Formula; Space group; System; Method; Result
Sc4ZrRu5 intermetallic; P4/mmm; (110)-oriented surface, 4.5 Å film; r2SCAN+SOC; average DOS within approximately ±0.2 eV of the Fermi level 0.936 states/eV per atom
TaMn4Al3; P4/mmm; -; SOGGA; "average DOS within approximately ±0.2 eV of the Fermi level 0.904 states/eV per atom; spin polarization near EF -50.18 %; maximum local spin moment 2.684 μ_B"